Calculated properties

compound & space group & case & functional & remark & result \\
\hline
monoclinic HfO₂ & P2₁/c & fluorine in an interstitial position next to fluorine substituting for oxygen, charge -1, spin 1/2, on the O site with 3 Hf at a mean 2.08 Å, about C1 symmetry, nucleus: O with 4 Hf at 2.12 to 2.30 Å, 2.12 Å from the atom with the most spin & PBEsol on HSE06 geometries & - & isotropic hyperfine interaction with the oxygen-17 nucleus -0.64 MHz; ¹⁷O dipolar hyperfine coupling T (A∥ = a_iso + 2T) -4.73 MHz; ¹⁷O nuclear quadrupole coupling e²Qq/h 0.34 MHz; Voronoi spin population of the atom 0.069 electrons \\
quartz (SiO₂) & P3₂21 & copper in an interstitial position next to aluminum substituting for silicon, charge -1, spin 1/2, about C2 symmetry, nucleus: O with 1 Si at 1.60 Å, 1 Al at 1.75 Å and 1 Cu at 2.07 Å, 2.07 Å from the atom with the most spin, mean of 2 alike & r²SCAN on HSE06 geometries & this charge is never the stable one; in a test radical the isotropic part was over 25% off the all-electron value & isotropic hyperfine interaction with the oxygen-17 nucleus -20.8 MHz; ¹⁷O dipolar hyperfine coupling T (A∥ = a_iso + 2T) -2.39 MHz \\